According to r2SCAN+SOC, NaBaCdSb (P4/nmm) has a theoretical band gap of 0.00 eV.
According to TM, dicalcium silicate (Ca2SiO4) (P2_1/m) (remark: doubtful) has a mh* (harmonic average over directions) of 2.699 m_e.
According to HSE06+D3, Al2H2FBr3 (P3m1) has a theoretical band gap of 2.18 eV.
According to HSE06+D3, 3R-indium monoselenide has a lattice constant a of 4.028 Å, a unit-cell parameter c of 25.70 Å, a crystal density of 5.347 g/cm^3, an avg. NN distance rNN of 2.640 Å, a shortest Se–neighbor distance in the first coordination shell of 2.639 Å and a maximum first-shell bond length around selenium of 2.640 Å. As measured, InSe (R3m) has a = 4.002, c = 24.961 Å (γ, single crystal) and a density of 5.59 g/cm³ (rhombohedral).